Computed values

Formula  Symmetry  Case  Theory  Remark  Result
reaction Ni(tmeda)Cl2* → Ni(CH3N(CH2)CH2CH2N(CH3)CH3)Cl2* + H* on Ni/Si-terminated NiSi(111) precovered with 3.9 I per nm²  -  1.54 nm² cell, tmeda: tetramethylethylenediamine  r2SCAN+rVV10//rev-vdW-DF2  the same calculation in rev-vdW-DF2 missed its lab check on clean surfaces' barriers; the barrier may be too high, as the path starts above the reactants' lowest state; the barrier may be too low, as DFT didn't follow the whole path; may be bound too weakly, as this method favours another spin; it binds differently on the clean surface  energy of the transition state less that on the clean surface, both relative to the gas 1.14 eV
bare Ir(111)  -  surface Ir atom (bonded to 9 Ir, and to Cl and Mo of the adsorbate; 0.1 Å above the adsorbate-free surface's top heavy atom) beside the adsorbed product of the step MoCl4* → MoCl3* + Cl* (earlier: MoCl5 dissociates at its bond to Cl), coverage 0.98 per nm²  r2SCAN+rVV10  the product may have lower forms  shortest bond length Ir-Ir 2.67 Å; longest bond length Ir-Ir 2.83 Å; bond length Ir-Cl (to the adsorbate) 2.37 Å; bond length Ir-Mo (to the adsorbate) 3.02 Å
B4C  Cm  Te at the C position, site 2a, first shell 6 × B at 1.74 Å on average, μi = μi(elemental)  HSE06 hybrid DFT  not checked against measurements  formation energy with Fermi level in mid gap 8.27 eV; most stable charge with Fermi level in mid gap 2 e; formation energy with Fermi level at valence band top (charge +2) 4.46 eV; formation energy with Fermi level at valence band top (charge 0) 8.69 eV; formation energy with Fermi level at valence band top (charge -2) 14.20 eV
amorphous In-Zn oxide (In:Zn = 1:5)  -  O atom (bonded to 2 In and 1 Zn; 3.03 Å from the defect) at an O vacancy (charge 0; the missing O was bonded to 2 In and 2 Zn; nearest metals In at 1.2 Å, Zn at 2.0 Å, In at 2.5 Å, Zn at 2.7 Å and Zn at 3.6 Å)  LAK on r2SCAN geometries  such values missed their lab check; a learned potential made the glass  quadrupole coupling C_Q of ¹⁷O 4.10 MHz
Dy2O3  Ia-3  Sr at the Dy position, lattice site of multiplicity 8 and Wyckoff letter a, bonded to 6 O, bond lengths averaging 2.28 Å  r2SCAN meta-GGA  -  Bader charge of the Sr atom (defect charge +1) 1.59 e; Bader charge of the Sr atom (defect charge -1) 1.57 e
the aqueous cleavage of the Ga-P bond of Ga(OH)2(H2O)-PH2 (a cluster model of GaP) by H3PO4  -  1 further explicit water, etchant at 1 mol/L, a path on which the metal first binds the new group  LC-ωPBE-D3(BJ)/SMD//B3LYP-D4  this method missed its lab check; includes the metal's uptake of water; the metal may hold too few waters  Gibbs energy of the reactant complex relative to the separated reactants (25 °C) -32.3 kJ/mol; Gibbs energy of the first transition state relative to the separated reactants (Ga-O forms, 25 °C) 3.9 kJ/mol; Gibbs energy of the first intermediate relative to the separated reactants (with the bond whole and a new group other than water on the metal, 25 °C) -39.7 kJ/mol; Gibbs energy of the second transition state relative to the separated reactants (2 H transfers, 25 °C) 7.1 kJ/mol; Gibbs energy of the second intermediate relative to the separated reactants (with the bond whole and a new group other than water on the metal, 25 °C) -39.9 kJ/mol; Gibbs energy of the product complex relative to the separated reactants (25 °C) -44.7 kJ/mol
zinc-blende GaAs  F-43m  Si on As's site next to a vacancy of Ga, net spin 0 μB at charge 0 and 1 μB at charge -1  HSE06 hybrid DFT  it has rearranged away from the named sites; the same atoms are lower as another defect; one charge is never the lowest (negative U)  mass-weighted displacement ΔQ between the charge states (0/-1) 12.18 amu^½ Å; largest displacement of an atom between the charge states (0/-1) 1.66 Å
Si vacancy plus 3 H atoms near the interface of Si2N2O on an Si(001) substrate  -  3.5 Å on the silicon side of interface no. 1  HISS  one site in one model; a broken-symmetry spin state; includes a wider rearrangement of the stack; not checked against measurements  binding energy (positive if bound) relative to 3 free H atoms (charge 0 before and after) 10.54 eV
Ta4N3  I4/mmm  Ni interstitial, vacancy-ordered B1 superstructure  PBEsol on r2SCAN geometries  not checked against measurements  solution energy (against bulk Ni) 2.20 eV
elementary step CH3OH* → CH3O* + H* on C2H5-covered Ru(0001) with 5.9 preadsorbed C2H5 per nm²  -  surface cell area 1.02 nm²  harmonic transition-state theory on rev-vdW-DF2  this method missed its lab check on clean surfaces' barriers  log10 of the forward rate constant in s⁻¹ (200 °C) 4.5; log10 of the forward rate constant in s⁻¹ (300 °C) 5.7; log10 of the forward rate constant in s⁻¹ (400 °C) 6.6; log10 of the backward rate constant in s⁻¹ (300 °C, per site at unit coverages) 4.4; log10 of the reaction probability per collision from the gas (300 °C, if the layer doesn't block it) -7.2
α-cristobalite SiO2(101) with 4.9 single silanols per nm²  -  band of the bend of OH bonded to Si (mixed with the Si-O stretch of OH bonded to Si; motion of the slab's own bonds; the lower in wavenumber of 2 such; one mode per cell) at the reacting site before the step O-SiMe3* + SiCl4 → O-SiCl3* + SiMe3Cl (earlier: SiMe3(NMe2) binds at O-H and loses NMe2 as HNMe2), 1.6 nm² cell  HSE06-D3(BJ)  not checked against measurements  infrared intensity (per cell, field normal to the surface) 0.7 km/mol
WC  P-6m2  Sb at the C position  r2SCAN meta-GGA  not checked against measurements  solution energy (against bulk Sb and diamond) 8.96 eV
a-Ta2O5 with OH coverage of 4.7 nm⁻²  -  surface O atom (bonded to Ta, and to Ta of the adsorbate; 0.8 Å below the adsorbate-free surface's top heavy atom) beside the adsorbed product of the step O-H* + O-Ta(NtBu)(NEt2)2* → (O)2Ta(NtBu)(NEt2)* + HNEt2 (earlier: Ta(NtBu)(NEt2)3 binds at O-H and loses NEt2 as HNEt2), surface coverage 0.79 nm⁻²  PBEsol ΔSCF on r2SCAN+rVV10 geometries  its lab check passed, but had no case like this; one small patch, and a learned potential made the glass; the surface is metastable, as it has a lower form; the product may have lower forms  core-level O 1s binding energy (from the vacuum level of the adsorbate-free surface, calibrated to one measured line) 535.45 eV; core-level O 1s binding-energy shift (relative to the substrate's own line) 0.11 eV
Ta2AlC  P63/mmc  Os migration by the vacancy mechanism, on Al's site, paired with a vacancy of Al  r2SCAN meta-GGA  -  magnetic moment of Os (at the transition state) 0 μB; relaxation volume (at the transition state) -0.1 Å³; shortest Os-Al distance (at the transition state) 2.52 Å; shortest Os-Ta distance (at the transition state) 2.57 Å
In2O3 in the amorphous phase  -  O atom (bonded to 3 In; to 4 In without the defect; 2.71 Å from the defect) at interstitial H (charge -1; as a hydroxyl; nearest metals In at 2.6 Å, In at 2.7 Å, In at 2.7 Å, In at 2.8 Å and In at 2.9 Å)  LAK on r2SCAN geometries  such values missed their lab check; a learned potential made the glass; it may ionize in a larger cell; metals trap two of the electrons, and in HSE06 such forms are almost never as stable as charge +1; includes a lasting rearrangement of the glass  quadrupole coupling C_Q of ¹⁷O 4.29 MHz
amorphous InGaZnO4 (quenching rate = 3 K/ps) containing one interstitial O2 molecule  -  void-adjacent site average  r2SCAN meta-GGA  a learned potential made the glass; not checked against measurements; it may sooner change its charge at most sites; a lower hop is often missed; one hop doesn't show how mobile it is; the sites that gave a value needn't be typical  lowest single-hop barrier (charge 0, O2 moves to another place) 1.59 eV
amorphous indium-zinc oxide (5:1 In:Zn)  -  O atom (bonded to 2 In and 1 Zn; to 3 In and 1 Zn without the defect; 3.14 Å from the defect) at interstitial H (charge -1; as a hydroxyl; nearest metals In at 2.4 Å, Zn at 2.5 Å, In at 2.7 Å, In at 2.9 Å and In at 2.9 Å)  r2SCAN meta-GGA  such values missed their lab check; a learned potential made the glass; it may ionize in a larger cell; metals trap two of the electrons, and in HSE06 such forms are almost never as stable as charge +1  quadrupole coupling C_Q of ¹⁷O 3.51 MHz; field-gradient asymmetry η 0.50
the reaction MoOCl4* → MoCl4* + O* on Mo(321) precovered with 16.2 B per nm²  -  1.11 nm² cell  harmonic transition-state theory on optB88-vdW//rev-vdW-DF2  the same calculation in rev-vdW-DF2 missed its lab check on clean surfaces' barriers; it may split as it lands; the search may have missed a lower arrangement of the layer; the barrier may be far too high, as the top wasn't joined to the reactant; no saddle, as the path falls straight to the products; may be too fast, as any rise to the separated fragments isn't counted  log10 of the forward rate constant in s⁻¹ (200 °C) 6.2; log10 of the forward rate constant in s⁻¹ (300 °C) 7.3; log10 of the forward rate constant in s⁻¹ (400 °C) 8.0
amorphous phase of In-Ga-Zn-O with 1:4:1 cation stoichiometry  -  O atom (of a hydroxyl; neighbours In at 2.08 Å (which has 5 O), Ga at 2.13 Å (5 O), In at 2.36 Å (6 O); H at 0.965 Å; 0.97 Å from the defect) at interstitial H (charge -1; as a hydroxyl; nearest metals Ga at 2.5 Å, Ga at 2.7 Å, In at 2.7 Å, In at 2.7 Å and Zn at 2.8 Å)  HSE06 on r2SCAN geometries  such values missed their lab check; a learned potential made the glass; metals trap two of the electrons, and in HSE06 such forms are almost never as stable as charge +1; includes a lasting rearrangement of the glass  quadrupole coupling C_Q of ¹⁷O -6.45 MHz; field-gradient asymmetry η 0.66
reaction MoO2Cl2* + Si* → MoO2Cl* + SiCl* on Si-terminated Mo3Si(110) precovered with 11.8 O per nm²  -  surface cell area 1.35 nm²  rev-vdW-DF2  this method missed its lab check on clean surfaces' barriers; the surface itself rearranges; the layer rearranges into a higher form than its reference, and a lower one may exist; it may split as it lands; the layer has a lower arrangement that the search missed; the barrier may be too high, as the path starts above the reactants' lowest state  activation barrier from the separately adsorbed reactants 3.57 eV
perovskite (SrHfO3)_8 containing 1 substitutional Cd at Sr positions  -  fully optimized at 0 GPa, P-4m2 space group  DFT-LDA  not checked against measurements  calculated band gap 4.2 eV
beta-Ga2O3  -  Nb at the Ga position, six-fold coordinated Ga site, charge +1, 1 unpaired spin, without free-carrier scattering, 1e20 cm⁻³  r2SCAN + T-matrix and Boltzmann transport  this method missed its lab check on dopants that give free carriers; the defect's scattering is probably a little low; leaves out scattering by the defect's spin or reorientation; the longest shear waves are probably too slow  mean phonon-defect scattering rate (1 THz) 0.11 ns⁻¹
m-HfO2  -  complex formed by a missing O atom and a missing O atom, O sites: CN = 4 to Hf, d_avg = 2.20 Å, and CN = 4 to Hf, d_avg = 2.20 Å, M = 1 μB (q = -1), 0 μB (q = -2)  HSE06 hybrid DFT  the spin is unsure; such values missed their lab check  relaxation energy (charge -1, from the geometry of charge -2) 0.63 eV; Huang Rhys factor (charge -1, from the geometry of charge -2) 16; effective phonon energy (charge -1, along the -1/-2 configuration coordinate) 27 meV; relaxation energy (charge -2, from the geometry of charge -1) 0.60 eV; Huang Rhys factor (charge -2, from the geometry of charge -1) 15; effective phonon energy (charge -2, along the -1/-2 configuration coordinate) 27 meV
Si0.5Ge0.5(100), with OH on each dimer's Si and H on its Ge, on alternate sides of the row  -  etch step (*GeH)(*Si)2Si(OH) + HCl(g) → (*GeH)(*Si)SiCl(OH) + *SiH (HCl breaking the Si-Si back bond), at a site where one Si atom starts bonded to O at 1.66, Si at 2.35, Si at 2.37, Ge at 2.47 Å, 1.22 nm² cell  r2SCAN+rVV10  one random arrangement of the alloy  length of the new Si-Cl bond in the product 2.08 Å; length of the new Si-H bond in the product 1.49 Å